Relaxed structures from a DFT study of interstitial O near the interface of Al2O3 on Al0.25Ga0.75N(0001)

They can include metastable forms and reference structures, such as a clean host or a free molecule. Learned potentials proposed many of the starting structures, and made any amorphous part.

A periodic cell (Al71Ga56H4N75O80, charge +1, net moment 1 μB), relaxed in HSE06:
286
Lattice="11.4785 0 0 -0.4415 11.47 0 -0.3357 -0.4538 23.5157" pbc="T T T"
N 3.487 0.89 0.026
N 5.573 3.183 0.054
N 2.528 4.002 0.132
N 10.947 4.797 0.127
N 7.837 5.497 0.079
N 0.801 10.094 0.073
N 0.354 1.685 0.212
N 8.719 2.401 0.163
N 4.708 6.292 0.216
N 6.917 8.597 0.198
N 6.53 0.166 0.328
N 1.731 7.083 0.294
N 10.037 7.848 0.339
N 3.943 9.331 0.262
N 9.113 10.926 0.339
Al 5.17 1.462 0.733
Ga 2.18 2.182 0.73
Ga 7.343 3.721 0.691
Ga 10.471 3.008 0.754
Ga 4.318 4.466 0.776
Ga 1.218 5.256 0.812
Ga 9.566 6.003 0.81
Ga 6.534 6.767 0.786
Ga 2.564 10.626 0.763
Ga 10.954 11.341 0.812
Al 8.277 0.721 0.886
Al 3.482 7.576 0.854
Ga 0.352 8.356 0.858
Ga 8.661 9.098 0.904
Al 5.659 9.839 0.868
N 5.161 1.396 2.682
N 2.144 2.171 2.712
N 10.503 2.969 2.71
N 7.386 3.727 2.696
N 4.305 4.492 2.741
N 6.511 6.801 2.744
N 3.39 7.561 2.744
N 2.543 10.669 2.728
N 8.23 0.683 2.767
N 1.23 5.302 2.771
N 9.6 6.015 2.768
N 0.384 8.309 2.801
N 8.714 9.091 2.822
N 5.649 9.892 2.756
N 10.94 11.369 2.756
Al 6.49 0.184 3.339
Al 3.435 0.93 3.335
Ga 0.352 1.696 3.346
Ga 8.722 2.475 3.35
Ga 5.629 3.194 3.321
Ga 2.54 3.976 3.349
Ga 3.858 9.367 3.349
Ga 10.934 4.747 3.373
Ga 7.82 5.504 3.354
Ga 4.743 6.286 3.353
Al 1.672 7.047 3.373
Ga 10.059 7.807 3.377
Ga 6.942 8.581 3.404
Ga 0.801 10.116 3.397
Ga 9.153 10.89 3.388
N 6.505 0.18 5.245
N 3.396 0.892 5.259
N 0.296 1.715 5.308
N 8.768 2.472 5.314
N 5.634 3.215 5.29
N 2.533 3.975 5.321
N 10.906 4.704 5.34
N 7.797 5.544 5.312
N 4.784 6.315 5.32
N 1.654 7.038 5.278
N 10.025 7.837 5.333
N 3.827 9.384 5.306
N 0.816 10.125 5.348
N 9.159 10.837 5.344
N 6.976 8.565 5.359
Ga 8.271 0.675 5.915
Ga 5.164 1.43 5.901
Ga 2.078 2.173 5.917
Al 10.489 2.951 5.931
Ga 7.409 3.734 5.91
Ga 4.319 4.51 5.885
Ga 1.195 5.261 5.921
Ga 9.586 6.029 5.91
Al 6.523 6.809 5.904
Ga 3.419 7.582 5.913
Ga 0.334 8.328 5.931
Al 8.724 9.084 5.921
Ga 5.619 9.869 5.91
Al 2.541 10.628 5.925
Ga 11.374 -0.089 5.95
N 10.485 2.893 7.85
N 6.529 6.814 7.796
N 8.747 9.093 7.82
N 2.556 10.608 7.835
N -0.073 -0.065 7.912
N 8.267 0.694 7.879
N 5.143 1.454 7.863
N 2.031 2.21 7.907
N 7.437 3.702 7.869
N 4.263 4.501 7.855
N 1.212 5.23 7.914
N 9.596 6.015 7.858
N 3.421 7.617 7.876
N 0.338 8.311 7.887
N 5.57 9.879 7.864
Al 2.538 3.966 8.326
Al 8.737 2.432 8.443
Ga 5.635 3.238 8.436
Ga 4.761 6.314 8.409
Ga 6.956 8.632 8.423
Ga 6.484 0.194 8.501
Ga 3.381 0.925 8.503
Al 0.303 1.669 8.522
Ga 10.863 4.707 8.472
Ga 7.825 5.525 8.466
Ga 1.668 7.051 8.491
Ga 10.046 7.791 8.5
Al 3.846 9.376 8.47
Ga 0.796 10.089 8.529
Ga 9.179 10.876 8.488
N 8.787 2.422 10.327
N 2.313 3.873 10.265
N 4.838 6.358 10.331
N 5.69 3.269 10.374
N 7.774 5.539 10.429
N 6.951 8.754 10.361
N 3.842 9.405 10.373
N 9.197 10.866 10.435
N 6.432 0.221 10.464
N 3.349 0.913 10.492
N 0.228 1.617 10.488
N 10.753 4.678 10.457
N 1.687 7.002 10.475
N 10.058 7.75 10.457
N 0.845 10.034 10.503
Ga 7.491 3.679 10.926
Ga 0.99 5.291 10.917
Ga 5.119 1.543 11.046
Ga 6.558 6.968 10.963
Ga 3.497 7.589 10.996
Ga 8.752 9.109 11.013
Al 5.579 9.928 10.997
Ga 8.262 0.659 11.063
Al 10.428 2.897 11.051
Al 4.861 4.72 11.124
Al 2.551 10.585 11.113
Ga 1.94 2.02 11.161
O 3.184 4.178 11.216
Ga 9.48 6.028 11.191
Ga 0.334 8.258 11.156
Ga -0.546 11.227 11.194
H 8.326 0.65 12.601
O 1.112 4.991 12.701
O 6.635 7.425 12.729
O 5.316 9.941 12.734
O 7.395 3.293 12.751
O 3.921 7.46 12.783
O 9.11 8.961 12.828
O 4.752 2.066 12.852
O 10.414 2.961 12.871
O 5.077 4.863 12.87
O 2.585 10.792 12.898
O 1.856 2.412 13.005
O 8.996 6.118 13.023
O -0.233 10.721 12.998
O 0.267 7.858 13.05
Al 8.186 7.672 13.589
Al 5.772 3.363 13.676
Al 0.48 3.588 13.694
Al 5.347 8.342 13.718
Al 8.789 2.83 13.783
Al 4.089 6.046 13.841
Al 0.869 6.365 13.812
Al 4.155 10.78 13.857
Al 3.339 2.187 13.992
Al 10.603 9.182 13.974
Al 1.155 11.142 14.196
O 8.729 1.26 14.634
O -0.351 5.322 14.583
O 2.466 6.132 14.628
O 5.587 0.424 14.824
O 4.171 3.561 14.836
Al 9.347 5.706 14.812
O 7.003 8.593 14.776
O 4.258 9.343 14.876
O 3.155 0.674 14.962
O 5.136 6.849 14.958
O 9.632 7.6 14.992
O 0.48 0.788 15.089
O 6.741 2.904 15.118
O 9.045 3.957 15.063
O 0.764 9.63 15.12
O 9.512 10.192 15.136
Al 10.206 0.441 15.283
O 0.874 3.35 15.407
Al 7.09 1.073 15.466
O 7.544 5.864 15.55
Al 8.044 9.557 15.872
Al 6.553 7.268 16.04
Al 7.527 4.151 16.21
Al -0.093 4.751 16.339
Al 4.559 0.757 16.37
Al 2.4 6.356 16.403
O 7.309 11.021 16.439
Al 0.579 1.938 16.575
Al 4.37 3.866 16.595
Al 4.063 9.042 16.567
O 2.553 8.104 16.719
O 10.339 1.305 16.787
O 9.779 5.689 16.817
O 0.763 6.191 16.785
Al 1.012 9.089 16.775
Al 9.679 7.468 16.925
O 8.023 8.174 16.991
O 6.183 1.336 17.057
O 3.836 2.266 17.123
O 5.947 4.42 17.239
O 5.347 7.977 17.25
O 3.278 5.113 17.287
O 10.826 8.78 17.31
O 3.977 10.67 17.311
O -0.17 3.429 17.564
O 8.518 3.715 17.683
Al 7.189 0.294 17.963
O 1.542 1.331 18.004
Al 9.637 2.396 17.968
O 1.576 9.798 18.361
Al 9.094 5.253 18.578
O 8.515 1.119 18.664
Al 3.269 2.234 18.807
O 9.739 7.104 18.862
Al 5.075 7.594 18.964
Al 10.299 9.23 18.979
Al 1.543 -0.086 19.105
Al 5.893 4.553 19.065
O 5.919 10.711 19.109
O 2.117 3.597 19.22
O 8.698 10.025 19.228
Al 4.1 10.574 19.232
O -0.617 10.938 19.182
Al 2.933 5.226 19.253
O 4.651 5.928 19.301
O 1.679 6.565 19.344
O 3.746 8.738 19.276
Al 0.294 3.378 19.354
O 3.41 0.528 19.478
O 10.582 2.071 19.49
O 4.787 3.199 19.529
O 10.654 4.848 19.512
Al 1.949 8.369 19.535
Al 9.866 0.405 19.583
O 7.533 5.125 19.584
Al -0.182 6.581 19.716
Al 7.124 9.606 19.742
O 6.5 8.019 19.827
O 0.12 8.435 19.965
O 1.592 -0.35 21.022
O 6.71 2.007 21.23
O 0.552 3.54 21.231
O 3.043 5.046 21.18
O 3.984 10.531 21.203
O 9.296 0.534 21.303
O 3.406 2.206 21.438
Al 5.22 2.858 21.419
O 5.788 4.682 21.425
O 2.047 8.582 21.353
O 8.932 3.769 21.486
Al 7.586 5.047 21.523
O 10.811 6.293 21.472
O 7.241 9.676 21.511
Al 3.184 0.377 21.557
O 8.015 6.843 21.62
O 4.82 7.558 21.607
O 10.025 9.201 21.636
Al 0.477 9.519 21.638
Al 10.59 4.468 21.724
Al 8.325 2.042 21.782
Al 2.244 3.56 21.762
Al 6.622 7.994 21.768
Al 4.466 5.814 21.864
Al 3.668 8.922 21.91
Al 9.623 7.465 22.028
Al 8.75 10.399 22.035
H 0.013 1.21 22.709
H 6.221 -0.309 22.82
H 1.365 6.651 22.791

A periodic cell (Al71Ga56H4N75O80, charge +1, net moment 1 μB), relaxed in HSE06:
286
Lattice="11.4785 0 0 -0.4415 11.47 0 -0.3357 -0.4538 23.5157" pbc="T T T"
N 3.489 0.892 0.026
N 5.575 3.185 0.053
N 2.53 4.005 0.132
N 10.947 4.801 0.127
N 7.838 5.5 0.076
N 0.802 10.098 0.072
N 0.357 1.689 0.211
N 8.72 2.403 0.161
N 4.71 6.294 0.215
N 6.918 8.599 0.198
N 6.533 0.168 0.328
N 1.731 7.087 0.292
N 10.037 7.853 0.337
N 3.945 9.334 0.261
N 9.114 10.928 0.341
Al 5.173 1.464 0.732
Ga 2.182 2.185 0.73
Ga 7.346 3.724 0.69
Ga 10.472 3.01 0.751
Ga 4.319 4.469 0.775
Ga 1.219 5.26 0.81
Ga 9.565 6.009 0.809
Ga 6.536 6.77 0.785
Al 3.484 7.58 0.85
Ga 2.565 10.628 0.763
Ga 10.956 11.345 0.812
Al 8.279 0.724 0.887
Ga 0.351 8.361 0.856
Ga 8.662 9.101 0.906
Al 5.661 9.841 0.868
N 5.165 1.399 2.678
N 2.147 2.177 2.713
N 10.504 2.974 2.706
N 7.391 3.733 2.694
N 4.307 4.496 2.741
N 6.513 6.807 2.742
N 3.392 7.569 2.737
N 2.544 10.674 2.727
N 8.233 0.689 2.768
N 1.23 5.31 2.77
N 9.597 6.024 2.765
N 0.382 8.32 2.797
N 8.714 9.099 2.824
N 5.651 9.897 2.757
N 10.941 11.377 2.756
Al 6.495 0.188 3.34
Al 3.439 0.934 3.332
Ga 0.352 1.704 3.345
Ga 5.634 3.196 3.316
Ga 2.54 3.984 3.346
Ga 4.745 6.295 3.346
Ga 3.86 9.373 3.349
Ga 8.726 2.481 3.352
Ga 10.928 4.753 3.364
Ga 7.819 5.51 3.356
Al 1.673 7.061 3.363
Ga 10.058 7.815 3.378
Ga 6.944 8.585 3.407
Ga 0.801 10.126 3.398
Ga 9.156 10.897 3.393
N 6.512 0.184 5.247
N 3.404 0.897 5.254
N 0.298 1.728 5.308
N 8.775 2.48 5.318
N 5.643 3.214 5.28
N 2.531 3.989 5.324
N 10.894 4.714 5.324
N 7.792 5.552 5.314
N 4.785 6.326 5.309
N 1.654 7.065 5.26
N 10.023 7.848 5.333
N 3.831 9.391 5.306
N 0.816 10.143 5.348
N 6.978 8.569 5.363
N 9.165 10.847 5.351
Ga 8.277 0.685 5.921
Ga 5.171 1.433 5.901
Ga 2.084 2.174 5.903
Al 10.495 2.965 5.937
Ga 7.413 3.74 5.913
Ga 4.335 4.518 5.859
Ga 1.176 5.293 5.883
Ga 9.581 6.041 5.91
Al 6.517 6.816 5.912
Ga 3.419 7.588 5.91
Ga 0.331 8.346 5.927
Al 8.723 9.095 5.927
Ga 5.623 9.874 5.912
Al 2.545 10.634 5.925
Ga 11.377 -0.071 5.961
N 4.279 4.496 7.818
N 1.185 5.28 7.847
N 6.511 6.814 7.808
N 8.739 9.111 7.828
N 2.562 10.613 7.835
N -0.064 -0.031 7.929
N 8.278 0.71 7.885
N 5.155 1.452 7.863
N 2.055 2.221 7.897
N 10.502 2.913 7.86
N 7.441 3.706 7.872
N 9.586 6.033 7.857
N 3.422 7.618 7.874
N 0.328 8.34 7.881
N 5.574 9.882 7.865
Al 2.519 4.01 8.192
Ga 5.638 3.235 8.437
Ga 4.742 6.295 8.421
Ga 6.95 8.629 8.434
Ga 6.498 0.193 8.503
Ga 3.395 0.928 8.505
Al 0.337 1.704 8.541
Al 8.751 2.447 8.454
Ga 10.865 4.737 8.472
Ga 7.819 5.532 8.468
Ga 1.656 7.078 8.481
Ga 10.041 7.809 8.499
Al 3.852 9.375 8.468
Ga 0.799 10.111 8.531
Ga 9.188 10.894 8.495
N 2.277 4.248 10.057
N 8.813 2.443 10.34
N 5.701 3.243 10.379
N 7.765 5.544 10.426
N 4.756 6.253 10.357
N 6.93 8.712 10.374
N 3.856 9.381 10.37
N 9.211 10.883 10.447
N 6.465 0.199 10.467
N 3.396 0.851 10.493
N 0.328 1.698 10.521
N 10.748 4.725 10.465
N 1.658 7.088 10.468
N 10.045 7.774 10.454
N 0.844 10.068 10.505
Ga 7.484 3.694 10.93
Ga 0.981 5.373 10.913
Ga 5.153 1.508 11.044
O 3.072 3.706 11.002
Ga 6.497 6.906 10.971
Ga 3.479 7.577 10.992
Ga 8.734 9.116 11.013
Al 5.585 9.911 11.004
Ga 8.282 0.679 11.068
Al 10.461 2.941 11.059
Al 4.688 4.579 11.126
Al 2.568 10.551 11.115
Ga -0.089 -0.21 11.204
Ga 9.465 6.049 11.182
Ga 0.31 8.302 11.158
Ga 2.057 1.936 11.28
H 8.329 0.686 12.607
O 1.185 4.978 12.689
O 6.603 7.394 12.732
O 5.305 9.938 12.741
O 7.379 3.316 12.759
O 3.896 7.468 12.785
O 9.087 8.956 12.83
O 4.743 2.041 12.855
O 10.425 2.976 12.878
O 4.941 4.803 12.855
O 2.577 10.785 12.902
O 8.986 6.119 13.02
O 0.255 7.851 13.045
O -0.241 10.719 13.005
O 1.864 2.359 13.089
Al 8.161 7.661 13.579
Al 5.755 3.348 13.683
Al 0.493 3.595 13.704
Al 5.332 8.336 13.72
Al 8.786 2.833 13.781
Al 4.062 6.053 13.835
Al 0.879 6.361 13.797
Al 4.146 10.778 13.875
Al 3.36 2.145 14.045
Al 10.586 9.164 13.98
Al 1.148 11.122 14.206
O 8.737 1.261 14.637
O -0.338 5.315 14.562
O 2.457 6.132 14.643
O 5.595 0.419 14.833
Al 9.352 5.706 14.802
O 6.994 8.583 14.772
O 4.19 3.51 14.871
O 5.128 6.831 14.95
O 4.253 9.334 14.886
O 3.174 0.62 14.987
O 9.635 7.597 14.989
O 0.488 0.768 15.115
O 6.754 2.899 15.116
O 9.054 3.958 15.062
O 0.757 9.607 15.12
O 9.505 10.186 15.138
Al 10.208 0.434 15.291
O 0.864 3.345 15.42
Al 7.099 1.071 15.47
O 7.542 5.858 15.541
Al 8.037 9.548 15.868
Al 6.545 7.255 16.035
Al 7.534 4.148 16.208
Al -0.1 4.741 16.337
Al 4.573 0.741 16.39
Al 2.393 6.344 16.418
O 7.311 11.014 16.442
Al 0.574 1.931 16.588
Al 4.377 3.848 16.62
Al 4.058 9.03 16.578
O 2.549 8.093 16.73
O 10.335 1.299 16.796
O 9.777 5.685 16.808
O 0.757 6.174 16.799
Al 1.008 9.08 16.778
Al 9.676 7.463 16.923
O 8.017 8.165 16.985
O 6.192 1.334 17.063
O 3.838 2.246 17.142
O 5.954 4.414 17.246
O 5.343 7.96 17.248
O 3.28 5.101 17.295
O 10.822 8.776 17.311
O 3.988 10.657 17.325
O -0.176 3.423 17.572
O 8.52 3.713 17.684
Al 7.195 0.288 17.968
O 1.538 1.331 18.019
Al 9.638 2.395 17.975
O 1.575 9.795 18.361
Al 9.096 5.25 18.579
O 8.516 1.117 18.672
Al 3.267 2.227 18.822
O 9.738 7.095 18.858
Al 5.077 7.588 18.966
Al 10.3 9.229 18.979
Al 1.544 -0.092 19.11
Al 5.897 4.551 19.073
O 5.924 10.708 19.116
O 2.117 3.594 19.229
O 8.699 10.021 19.224
Al 4.106 10.569 19.242
O -0.616 10.935 19.187
Al 2.935 5.22 19.259
O 4.653 5.924 19.307
O 1.682 6.561 19.347
O 3.748 8.733 19.279
Al 0.294 3.373 19.36
O 3.412 0.519 19.484
O 10.581 2.068 19.498
O 4.787 3.198 19.533
O 10.654 4.844 19.516
Al 1.95 8.365 19.535
Al 9.868 0.402 19.587
O 7.537 5.123 19.587
Al -0.181 6.577 19.714
Al 7.128 9.601 19.744
O 6.502 8.016 19.827
O 0.119 8.429 19.962
O 1.594 -0.352 21.025
O 6.71 2.005 21.23
O 0.552 3.538 21.236
O 3.045 5.045 21.183
O 3.988 10.528 21.207
O 9.296 0.532 21.305
O 3.406 2.204 21.436
Al 5.222 2.857 21.423
O 5.79 4.681 21.424
O 2.047 8.581 21.353
O 8.933 3.768 21.488
Al 7.589 5.047 21.524
O 10.811 6.293 21.471
O 7.245 9.673 21.512
Al 3.186 0.375 21.559
O 8.017 6.844 21.619
O 4.822 7.557 21.608
O 10.027 9.201 21.635
Al 0.477 9.518 21.639
Al 10.59 4.469 21.723
Al 8.326 2.041 21.781
Al 2.244 3.559 21.763
Al 6.624 7.993 21.77
Al 4.468 5.813 21.864
Al 3.668 8.919 21.911
Al 9.624 7.466 22.027
Al 8.752 10.399 22.038
H 0.017 1.212 22.707
H 6.226 -0.308 22.82
H 1.364 6.655 22.789

A periodic cell (Al71Ga56H4N75O80, charge +2), relaxed in HSE06:
286
Lattice="11.4785 0 0 -0.4415 11.47 0 -0.3357 -0.4538 23.5157" pbc="T T T"
N 3.488 0.89 0.03
N 5.575 3.183 0.058
N 2.53 4.003 0.138
N 10.949 4.797 0.133
N 7.838 5.497 0.08
N 0.803 10.094 0.075
N 0.357 1.686 0.217
N 8.72 2.401 0.165
N 4.709 6.291 0.22
N 6.918 8.597 0.2
N 6.532 0.165 0.33
N 1.731 7.082 0.299
N 10.037 7.849 0.342
N 3.944 9.33 0.264
N 9.115 10.926 0.342
Al 5.172 1.461 0.731
Ga 2.182 2.183 0.731
Ga 7.345 3.721 0.689
Ga 10.471 3.007 0.753
Ga 4.32 4.466 0.777
Ga 1.22 5.256 0.814
Ga 9.565 6.005 0.81
Ga 6.536 6.768 0.784
Ga 2.565 10.625 0.762
Ga 10.956 11.341 0.811
Al 8.278 0.721 0.886
Al 3.483 7.577 0.852
Ga 0.352 8.357 0.856
Ga 8.662 9.099 0.903
Al 5.66 9.839 0.866
N 5.163 1.395 2.682
N 2.145 2.174 2.721
N 10.503 2.97 2.713
N 7.389 3.728 2.697
N 4.305 4.492 2.749
N 6.513 6.802 2.745
N 3.39 7.564 2.744
N 2.543 10.669 2.729
N 8.231 0.684 2.769
N 1.231 5.302 2.78
N 9.599 6.017 2.77
N 0.383 8.312 2.802
N 8.714 9.093 2.824
N 5.649 9.893 2.757
N 10.94 11.371 2.758
Al 6.492 0.184 3.335
Al 3.438 0.928 3.329
Ga 0.35 1.697 3.34
Ga 8.723 2.475 3.347
Ga 5.633 3.191 3.313
Ga 2.541 3.978 3.348
Ga 4.745 6.29 3.344
Ga 3.859 9.369 3.344
Ga 10.93 4.748 3.365
Ga 7.819 5.505 3.351
Al 1.672 7.054 3.365
Ga 10.057 7.81 3.373
Ga 6.943 8.582 3.401
Ga 0.801 10.119 3.394
Ga 9.154 10.891 3.385
N 6.507 0.18 5.245
N 3.4 0.889 5.258
N 0.294 1.718 5.31
N 8.771 2.473 5.318
N 5.641 3.21 5.287
N 2.533 3.98 5.346
N 10.899 4.707 5.341
N 7.793 5.545 5.314
N 4.785 6.321 5.315
N 1.652 7.05 5.274
N 10.022 7.84 5.333
N 3.828 9.386 5.306
N 0.815 10.132 5.35
N 9.161 10.84 5.347
N 6.976 8.566 5.361
Ga 11.372 -0.085 5.949
Ga 8.272 0.676 5.911
Ga 5.168 1.427 5.894
Ga 2.078 2.16 5.891
Al 10.489 2.953 5.931
Ga 7.414 3.734 5.906
Ga 4.34 4.516 5.858
Ga 1.181 5.28 5.888
Ga 9.578 6.036 5.905
Al 6.522 6.813 5.9
Ga 3.419 7.585 5.903
Ga 0.327 8.337 5.923
Al 8.722 9.087 5.917
Ga 5.62 9.87 5.903
Al 2.541 10.625 5.92
N 4.278 4.498 7.837
N 6.52 6.816 7.799
N 8.742 9.098 7.821
N 2.555 10.607 7.837
N -0.072 -0.051 7.922
N 8.268 0.696 7.879
N 5.144 1.449 7.863
N 2.039 2.205 7.907
N 10.491 2.898 7.857
N 7.44 3.699 7.872
N 1.195 5.25 7.903
N 9.584 6.022 7.858
N 3.417 7.615 7.872
N 0.327 8.323 7.883
N 5.568 9.878 7.861
Al 2.534 3.973 8.166
Al 8.741 2.429 8.441
Ga 5.64 3.227 8.426
Ga 4.753 6.311 8.4
Ga 6.952 8.634 8.417
Ga 6.488 0.188 8.496
Ga 3.387 0.919 8.495
Al 0.315 1.682 8.521
Ga 10.843 4.715 8.468
Ga 7.813 5.526 8.462
Ga 1.658 7.071 8.477
Ga 10.037 7.797 8.496
Al 3.849 9.371 8.461
Ga 0.792 10.096 8.522
Ga 9.178 10.88 8.48
N 2.282 4.181 10.118
N 8.8 2.411 10.329
N 4.812 6.331 10.334
N 5.698 3.24 10.37
N 7.737 5.534 10.43
N 6.941 8.749 10.36
N 3.849 9.384 10.366
N 9.196 10.869 10.434
N 6.44 0.208 10.463
N 3.373 0.882 10.495
N 0.273 1.664 10.505
N 10.694 4.694 10.459
N 1.665 7.035 10.463
N 10.045 7.753 10.456
N 0.842 10.045 10.503
Ga 7.502 3.664 10.923
Ga 0.881 5.372 10.929
O 3.141 4.265 11.001
Ga 6.538 6.97 10.967
Ga 3.482 7.581 10.999
Ga 8.74 9.107 11.017
Al 5.577 9.923 11.005
Ga 8.262 0.658 11.07
Ga 5.143 1.52 11.059
Al 10.427 2.915 11.066
Al 4.91 4.692 11.119
Al 2.566 10.538 11.112
Ga 9.435 6.04 11.196
Ga 0.311 8.277 11.166
Ga -0.566 11.198 11.21
Ga 1.948 1.779 11.308
H 8.321 0.643 12.606
O 7.386 3.293 12.747
O 1.145 4.993 12.682
O 6.619 7.428 12.729
O 5.295 9.952 12.738
O 3.912 7.465 12.78
O 9.102 8.956 12.829
O 4.742 2.06 12.851
O 10.414 2.966 12.877
O 5.025 4.83 12.858
O 2.569 10.795 12.889
O 1.89 2.428 13.024
O 8.978 6.118 13.026
O 0.265 7.847 13.046
O -0.239 10.713 13.004
Al 8.171 7.671 13.596
Al 5.77 3.35 13.689
Al 0.454 3.63 13.711
Al 5.339 8.354 13.729
Al 8.775 2.828 13.797
Al 4.089 6.053 13.836
Al 0.885 6.367 13.819
Al 4.14 10.795 13.879
Al 3.357 2.172 14.037
Al 10.589 9.157 13.999
Al 1.149 11.114 14.216
O 8.736 1.251 14.631
O -0.344 5.299 14.553
O 2.477 6.121 14.626
O 5.593 0.435 14.832
Al 9.349 5.706 14.816
O 7.001 8.596 14.777
O 4.197 3.539 14.855
O 5.139 6.849 14.949
O 4.252 9.349 14.885
O 3.169 0.635 14.959
O 9.644 7.6 14.985
O 0.491 0.778 15.094
O 6.768 2.9 15.112
O 9.055 3.957 15.065
O 0.755 9.601 15.12
O 9.51 10.189 15.142
Al 10.213 0.438 15.288
O 0.885 3.346 15.405
Al 7.103 1.068 15.477
O 7.546 5.863 15.543
Al 8.042 9.556 15.881
Al 6.554 7.264 16.044
Al 7.535 4.152 16.217
Al -0.089 4.752 16.34
Al 4.581 0.751 16.395
Al 2.412 6.355 16.403
O 7.311 11.021 16.448
Al 0.586 1.938 16.582
Al 4.378 3.86 16.615
Al 4.066 9.043 16.581
O 0.76 6.212 16.734
O 2.562 8.1 16.719
O 10.344 1.314 16.783
O 9.788 5.687 16.8
Al 1.012 9.068 16.781
Al 9.682 7.463 16.935
O 8.025 8.165 16.985
O 6.197 1.343 17.066
O 3.839 2.256 17.125
O 5.956 4.418 17.243
O 5.349 7.97 17.25
O 3.276 5.106 17.287
O 10.822 8.78 17.313
O 3.99 10.668 17.323
O -0.155 3.434 17.565
O 8.529 3.719 17.684
Al 7.197 0.296 17.977
O 1.55 1.327 18.004
Al 9.646 2.399 17.972
O 1.576 9.791 18.358
Al 9.097 5.251 18.586
O 8.525 1.123 18.668
Al 3.269 2.229 18.813
O 9.738 7.088 18.854
Al 5.078 7.591 18.968
Al 10.306 9.242 18.981
Al 1.55 -0.091 19.106
Al 5.897 4.552 19.075
O 5.927 10.713 19.119
O 2.121 3.595 19.224
O 8.702 10.026 19.226
Al 4.109 10.572 19.248
O -0.611 10.944 19.182
Al 2.935 5.223 19.261
O 4.652 5.925 19.3
O 1.676 6.561 19.331
O 3.749 8.736 19.276
Al 0.3 3.38 19.361
O 3.413 0.523 19.482
O 10.591 2.073 19.49
O 4.788 3.196 19.527
O 10.659 4.846 19.512
Al 1.95 8.365 19.536
Al 9.874 0.409 19.59
O 7.537 5.122 19.587
Al -0.183 6.58 19.721
Al 7.13 9.604 19.747
O 6.504 8.018 19.828
O 0.118 8.43 19.963
O 1.596 -0.355 21.023
O 6.712 2.005 21.232
O 0.555 3.541 21.237
O 3.044 5.048 21.183
O 3.987 10.528 21.208
O 9.301 0.535 21.306
O 3.409 2.205 21.44
Al 5.222 2.855 21.42
O 5.789 4.68 21.422
O 2.047 8.575 21.353
O 8.935 3.768 21.49
Al 7.589 5.046 21.525
O 10.81 6.291 21.475
O 7.247 9.674 21.515
Al 3.185 0.376 21.56
O 8.017 6.842 21.622
O 4.823 7.556 21.608
O 10.029 9.201 21.638
Al 0.479 9.517 21.641
Al 10.592 4.467 21.73
Al 8.327 2.041 21.783
Al 2.246 3.56 21.766
Al 6.625 7.993 21.769
Al 4.468 5.813 21.867
Al 3.668 8.918 21.911
Al 9.623 7.465 22.03
Al 8.754 10.4 22.038
H 0.017 1.211 22.713
H 6.224 -0.31 22.821
H 1.364 6.649 22.795
